formula  system  method  remark  ionization energy [eV]
SnCdSSe  sheet  DFT (LDA)  doubtful  4.64
PbSiAs<sub>2</sub>  sheet  PBE+D3(BJ)  doubtful  3.78
BiSb3Se3Te3  sheet  HSE06@PBE  -  5.39
SnPtSe<sub>4</sub>  sheet, isotropic in-plane strain of -1%  DFT-PBEsol  -  5.36
MoWS<sub>4</sub>  sheet, isotropic in-plane strain of +3%  DFT-HSE06  -  6.11
AlS  sheet, on the lattice of GaS  DFT-PBEsol  -  6.16
AgP<sub>2</sub>BiTe<sub>6</sub>  sheet  revPBE+D3(BJ)  doubtful  4.41
indium(II) selenide  sheet, +4% uniaxial strain along the shortest lattice vector  DFT-PBE  -  5.37
MoTe2  sheet, +0.5% biaxial strain in its plane  DFT-PBE  -  4.85
YInSe<sub>2</sub>Cl<sub>2</sub>  sheet, at the lattice parameters of YInTe<sub>2</sub>Cl<sub>2</sub>  HSE06@PBE  doubtful  7.25
ScBiSe<sub>2</sub>Te  sheet  HSE06+D3(BJ)  doubtful  5.14
BiInSTe2  sheet  PW91  doubtful  5.07